DFT results

hybrid DFT (HSE06) run on Rb₂WClI₂Br₃ (#42), uniaxial ε_[100] = +1%, ε_⊥ = 0 (remark: doubtful) finished: calculated band gap E_g = 0.28 eV
DFT (r2SCAN) run on Ba₃Ga₂Ge₂ (#71) finished: near-Fermi-level density of states (DOS, window half-width ≈ 0.2 eV) = 0.332 states/eV per atom
PET-OMAD-S (machine-learned potential) run on Ga₆Al₂P₅Sb₃ (#160), +1.6% equibiaxial strain in (11-20) finished: atomic volume = 23.7 Å³/atom
DFT (PBEsol) run on palladium monotelluride (PdTe) (#225) finished: bulk modulus B_0 = 114 GPa
DFT (LDA) run on PuTe (Pm-3m) finished: magnetic moment per atom = 2.88 μB/atom
AM05 run on AgCu₂Cl₄ (#111) finished: atomic volume = 23.4 Å³/atom
r2SCAN0 run on CaAgAs (#186) finished: calculated E_g^dir = 1.584 eV
DFT (PBEsol) run on NaTaO2 (R3m) finished: E_form = -2.29 eV per atom
hybrid DFT (HSE06) run on NbIrPb (#216) finished: atomic volume = 20.4 Å³/atom
hybrid DFT (HSE06) run on niobium monosulfide (NbS) (#187), +1.5% equibiaxial strain in (0001) finished: calculated band gap E_g = 0.00 eV
hybrid DFT (HSE06) run on Ba₃La₆CoRu₂ (#162) finished: E_form = -0.10 eV per atom
DFT (PBEsol) run on Ir₈Li₃ZnGe₄ (#139) finished: C33 = 333.8 GPa, C44 = 72.42 GPa, Poisson's ratio from the Hill-averaged bulk and shear moduli = 0.308, speed of sound (longitudinal, polycrystalline) = 4.632 km/s, transverse acoustic velocity v_T in polycrystalline form = 2.442 km/s, Debye temperature from elastic constants = 345.2 K
DFT (LDA) run on W2TiMoSe8 (Pmm2) finished: near-Fermi-level density of states (DOS, window half-width ≈ 0.4 eV) = 0.347 states/eV per atom
DFT (r2SCAN) run on Cd₃SnTe₄ (#221), sheared by +0.75% between the [110] and [001] axes finished: near-Fermi-level density of states (DOS, window half-width ≈ 0.2 eV) = 0.174 states/eV per atom, elastic strain energy = 0.113 meV atom⁻¹, shearing stress (τ) = 0.158 GPa
rMS-RPBEl run on TaNi₄Al₅ (#123) finished: atomic volume = 12.8 Å³/atom
hybrid DFT (HSE06) run on MoRuCoAl (#47) finished: bulk modulus B_0 = 223 GPa